When Mo₃Si₄ (#139) is calculated with r2SCAN+rVV10+SOC, the ΔE_f is -0.43 eV atom⁻¹. When TiCu3 (Fm-3m) is calculated with PBEsol, the ΔE_f is -0.08 eV atom⁻¹. When Sr2SnSe3 (P-3m1) is calculated with PBEsol, the ΔE_f is -1.49 eV atom⁻¹. When ordered Cs₀.₂₅Rb₀.₂₅K₀.₅I (#10) is calculated with r2SCAN, the ΔE_f is -1.84 eV atom⁻¹. When ordered Mg₀.₅Cd₀.₅Te (#31) is calculated with PBEsol, the ΔE_f is -0.60 eV atom⁻¹. When CaBaSi (#62) is calculated with PBEsol, the ΔE_f is -0.46 eV atom⁻¹. When InB3P2Sb2 (C2) is calculated with r2SCAN+rVV10, the ΔE_f is 0.16 eV atom⁻¹. We ran r2SCAN on ordered NaAgBr₁.₅I₀.₅ (#5) and found that its ΔE_f is -1.11 eV atom⁻¹. We ran AM05 on Hf₂Te (#139) and found that its ΔE_f is -0.37 eV atom⁻¹. We ran PBEsol on GeSi₂C₃ (#156) and found that its ΔE_f is -0.04 eV atom⁻¹. We ran PET-OMat-S (machine-learned potential) on Mo₂TiSb (#40) and found that its ΔE_f is -0.19 eV atom⁻¹. We ran LDA on Pd₅V (#65) (remark: doubtful: it includes the strain energy of another functional's geometry) and found that its ΔE_f is -0.19 eV atom⁻¹. When InPdSb (#129) is calculated with r2SCAN, the ΔE_f is -0.36 eV atom⁻¹. When Ru₆ZrHf₂Sc₃ (#71) is calculated with PBEsol, the ΔE_f is -0.66 eV atom⁻¹. When Mg3Zn2S3Se2 (Cm) is calculated with r2SCAN, the ΔE_f is -1.30 eV atom⁻¹. When Zn₂BeSe₃ (#156) is calculated with PET-OMat-S (machine-learned potential), the ΔE_f is -0.70 eV atom⁻¹. When ordered PbSnS₁.₅Te₀.₅ (#8) is calculated with vdW-DF2, the ΔE_f is -0.58 eV atom⁻¹. When ordered In₀.₅Al₀.₅As₀.₂₅Sb₀.₇₅ (#115) is calculated with r2SCAN+SOC, the ΔE_f is -0.28 eV atom⁻¹. When ZnCuIrZr (#119) is calculated with vdW-DF-cx, the ΔE_f is -0.45 eV atom⁻¹. We ran r2SCAN on Au₂InAg (#25) and found that its ΔE_f is -0.10 eV atom⁻¹. We ran r2SCAN on Mg₃CaH₄P₄ (#3) (remark: doubtful: it relaxed to a cell whose proportions differ from the given one's by over 8%) and found that its ΔE_f is -0.50 eV atom⁻¹. When La₂MgCa (#25) is calculated with r2SCAN, the ΔE_f is 0.01 eV atom⁻¹. When Au₂LiSi (#225) is calculated with WC, the ΔE_f is -0.34 eV atom⁻¹. We ran LDA on AlGaInN₃ (#8) and found that its ΔE_f is -0.87 eV atom⁻¹.